Simulation summary

1. MgF2 (space group P42/mnm), rutile-type structure, in tension along [001], other stresses relaxed: r2SCAN (remark: not checked against measurements; approximate; only a few wavevectors were tested) ideal strength (true stress, limited by phonon instability) 21.2 GPa, relative elongation ΔL/L_0 at the first loss of stability 18.9 %
2. cubic NiAl (space group Pm-3m, no. 221), pure shear stress on the (001) plane in the [100] direction: r2SCAN (remark: not checked against measurements; approximate; only a few wavevectors were tested) ideal strength (true stress, limited by phonon instability) 20.1 GPa, engineering shear strain at the onset of instability 18.1 %
3. cubic PtAl2 (space group Fm-3m, no. 225), C1 fluorite lattice, fully relaxed shear along [1-10] on the (110) plane: r2SCAN (remark: not checked against measurements; approximate; only a few wavevectors were tested) ideal strength (true stress, limited by elastic instability) 4.48 GPa, engineering shear strain at the onset of instability 12.1 %
4. hexagonal BN (space group P6_3mc, no. 186), wurtzite phase, under pure shear stress on the (0001) plane in the [1-100] direction: r2SCAN (remark: not checked against measurements; approximate; only a few wavevectors were tested) ideal strength (true stress, limited by elastic instability) 72.3 GPa, engineering shear strain at the onset of instability 27.6 %
5. cubic ZrN (space group Fm-3m, no. 225), uniaxial tension along [100] superimposed on a constant hydrostatic pressure of 4 GPa, other stress components relaxed, stress and strain relative to the hydrostatic state: r2SCAN (remark: not checked against measurements; approximate; only a few wavevectors were tested) ideal strength (true stress, limited by phonon instability) 30.9 GPa, relative elongation ΔL/L_0 at the first loss of stability 9.5 %
6. tetragonal Sn (space group I4_1/amd, no. 141), β-Sn structure, uniaxial tension along [001], other stress components relaxed: r2SCAN (remark: not checked against measurements; approximate; only a few wavevectors were tested) ideal strength (true stress, limited by elastic instability) 2.22 GPa, relative elongation ΔL/L_0 at the first loss of stability 4.0 %
7. TaAl3 (space group I4/mmm), D022 structure, under a constant hydrostatic pressure of 4 GPa, in tension along [100], other stresses relaxed, stress and strain counted from the hydrostatic state: r2SCAN (remark: not checked against measurements; approximate; only a few wavevectors were tested) ideal strength (true stress, limited by phonon instability) 24.8 GPa, relative elongation ΔL/L_0 at the first loss of stability 13.5 %